Q: What does r2SCAN give for Pt<sub>Ru</sub> in RuIr in No. 166 (site fraction 1/16)?
A: The substitution energy is 0.03 eV.

Task: estimate the r2SCAN result for Hg<sub>In</sub> in InP (site fraction 1/16) (remark: doubtful).
Answer: substitution energy 1.77 eV

Q: What does PBEsol give for In<sub>Al</sub> (next to 8 Al and 4 Ta) in Ta<sub>3</sub>Al<sub>5</sub> in No. 123 (site fraction 1/20)?
A: The substitution energy is 0.80 eV.

Q: What does MACE-MPA-0 (machine-learned potential) give for In<sub>Al</sub> in delafossite AgAlO<sub>2</sub> in No. 166 (site fraction 1/7)?
A: The substitution energy is 4.18 eV.

Task: estimate the r2SCAN result for N<sub>C</sub> in tetragonal LaC<sub>2</sub> in No. 139 (site fraction 1/16).
Answer: substitution energy -1.34 eV

Task: estimate the PET-OMat-S (machine-learned potential) result for C<sub>Ge</sub> (site 4 of 5) in ordered Si<sub>0.125</sub>Ge<sub>0.875</sub> in No. 38 (site fraction 1/28).
Answer: substitution energy 2.22 eV

Q: What does PET-OMat-S (machine-learned potential) give for Mg<sub>Co</sub> in a sheet of NbCoTe<sub>2</sub> (site fraction 1/8)?
A: The substitution energy is 0.09 eV.

Q: What does PBE+D3 give for Ca substituting for Sr (next to 5 P and 1 Sn) in Sr4Sn2BiSbP4 in Fmm2 (1 in 8) (remark: doubtful: it includes the strain energy of another functional's geometry)?
A: The substitution energy is 0.11 eV.

Task: estimate the LDA result for Al<sub>Si</sub> in orthorhombic SiS<sub>2</sub> in No. 72 (site fraction 1/16) (remark: doubtful: it includes the strain energy of another functional's geometry).
Answer: substitution energy 0.17 eV

Task: estimate the PET-OMAD-S+D3(BJ) (machine-learned potential) result for Cl<sub>S</sub> (site 2 of 3) in Sb<sub>2</sub>STe<sub>2</sub> in No. 156 (site fraction 1/9).
Answer: substitution energy -0.34 eV

Task: estimate the LDA result for Br substituting for Se in HfSn2S5Se in P3m1 (1 in 4) (remark: doubtful: it includes the strain energy of another functional's geometry).
Answer: substitution energy -1.01 eV

Q: What does PBE give for P<sub>Si</sub> (next to 1 C) in GeSi<sub>3</sub>C<sub>3</sub>Sn in No. 156 (site fraction 1/12) (remark: doubtful)?
A: The substitution energy is 0.31 eV.

Q: What does PW91 give for Ag<sub>Si</sub> (site 1 of 2) in ordered Ge<sub>0.25</sub>Si<sub>0.75</sub>O<sub>2</sub> in No. 71 (site fraction 1/9) (remark: doubtful: it includes the strain energy of another functional's geometry)?
A: The substitution energy is 9.93 eV.

Task: estimate the PET-OMat-S+D3(BJ) (machine-learned potential) result for Cl<sub>Se</sub> (site 2 of 2) in In<sub>4</sub>TeSe<sub>2</sub>S in No. 156 (site fraction 1/8).
Answer: substitution energy -0.25 eV

Task: estimate the r2SCAN result for Ga<sub>Co</sub> in MnCoB<sub>4</sub> in No. 25 (site fraction 1/4) (remark: doubtful: it includes the strain energy of another functional's geometry).
Answer: substitution energy 3.06 eV

Task: estimate the LDA result for Ge substituting for In (site 3 of 3) in Ga2In3As5 in Cm (1 in 9) (remark: doubtful: it includes the strain energy of another functional's geometry).
Answer: substitution energy 0.68 eV

Task: estimate the SevenNet-l3i5 (machine-learned potential) result for N<sub>O</sub> (site 6 of 8) in SiO<sub>2</sub> in No. 1 (site fraction 1/16).
Answer: substitution energy 5.37 eV

Q: What does PBE+D3(BJ) give for In<sub>Hf</sub> (next to 6 S) in ordered HfS<sub>1.5</sub>Se<sub>0.5</sub> in No. 156 (site fraction 1/8)?
A: The substitution energy is 4.38 eV.

Task: estimate the SevenNet-l3i5 (machine-learned potential) result for N<sub>Se</sub> in wurtzite ZnSe (site fraction 1/18).
Answer: substitution energy 2.69 eV

Q: What does PET-OMat-S (machine-learned potential) give for Cu substituting for Ni in NiSbS in P213 (1 in 8)?
A: The substitution energy is 0.70 eV.

Task: estimate the PBE result for B<sub>C</sub> (next to 2 C and 2 Si) in SiC in No. 8 (site fraction 1/15).
Answer: substitution energy -1.92 eV

Task: estimate the PBE result for Sb<sub>Ge</sub> (3-fold site) in Ge<sub>2</sub>SiC<sub>3</sub> in No. 8 (site fraction 1/12).
Answer: substitution energy 2.04 eV

Q: What does rev-vdW-DF2 give for Pb<sub>In</sub> (site 1 of 5) in In<sub>5</sub>AlAs<sub>6</sub> in No. 156 (site fraction 1/15) (remark: doubtful: it includes the strain energy of another functional's geometry)?
A: The substitution energy is 1.12 eV.

Task: estimate the PET-OMat-S+D3(BJ) (machine-learned potential) result for Ga<sub>Zn</sub> in ScZnAlO<sub>4</sub> in No. 160 (site fraction 1/4).
Answer: substitution energy 0.45 eV

Q: What does r2SCAN give for Mn<sub>Co</sub> in FeCoNi in No. 107 (site fraction 1/9) (remark: doubtful: it includes the strain energy of another functional's geometry)?
A: The substitution energy is -0.33 eV.

Q: What does MACE-MPA-0 (machine-learned potential) give for Nb substituting for Mo in 2H-MoS2 in P63/mmc (1 in 8) (remark: doubtful: it includes the strain energy of another functional's geometry)?
A: The substitution energy is -0.25 eV.

Q: What does MACE-MPA-0 (machine-learned potential) give for I<sub>Te</sub> (next to 3 Ge) in a sheet of GeSb<sub>2</sub>SeTe<sub>3</sub> (site fraction 1/12)?
A: The substitution energy is -0.56 eV.

Task: estimate the optB88-vdW result for B substituting for Si (site 4 of 10) in Ge2Si5 in R3m (1 in 30) (remark: doubtful: it includes the strain energy of another functional's geometry).
Answer: substitution energy 0.71 eV

Q: What does r2SCAN give for Te substituting for Br in Be2YN2Br in P-6m2 (1 in 4)?
A: The substitution energy is 1.54 eV.

Task: estimate the PBE result for As<sub>Ge</sub> in ordered Ge<sub>0.125</sub>Si<sub>0.875</sub> in No. 6 (site fraction 1/4).
Answer: substitution energy 0.43 eV

Task: estimate the PET-OMAD-S (machine-learned potential) result for S<sub>Se</sub> in WMoSeTe<sub>3</sub> in No. 156 (site fraction 1/4) (remark: doubtful: it includes the strain energy of another functional's geometry).
Answer: substitution energy -0.24 eV

Task: estimate the PET-OMAD-S (machine-learned potential) result for Ta substituting for Nb in TiNbCN in P4/mmm (1 in 8).
Answer: substitution energy -0.22 eV